GaBN2 in P3m1, (11-20) surface, 7.2 Å film | r2SCAN+rVV10 | electron affinity χ 3.07 eV
BaSeO3 in P21/m, (010) surface, 8.5 Å film | PBE0@PBE | electron affinity χ 1.56 eV
(100)-oriented ordered SnS$_{0.5}$Se$_{0.5}$ surface in Pmn2$_{1}$, d$_{slab}$ = 8.2 Å | hybrid DFT (HSE06) | electron affinity χ 3.99 eV
(001)-oriented rocksalt ytterbium monosulfide surface, d$_{slab}$ = 14.1 Å | DFT (r2SCAN) (remark: 4f levels left out) | electron affinity χ 2.48 eV
(110)-oriented ordered Sn$_{0.5}$Si$_{0.5}$O$_{2}$ surface in C222$_{1}$, d$_{slab}$ = 10.2 Å | HSE06@PBE | electron affinity χ 5.36 eV
cubic diamond (carbon), (111) face, 10.3 Å thick hydrogen-passivated film | DFT-PBE | electron affinity χ 0.84 eV
Sb2Se2Te in R3m, sheet, 1 layer | rev-vdW-DF2 (remark: doubtful) | electron affinity χ 4.98 eV
(010)-oriented TaNbO$_{5}$ surface in Cm, d$_{slab}$ = 9.6 Å | DFT-PBE | electron affinity χ 4.06 eV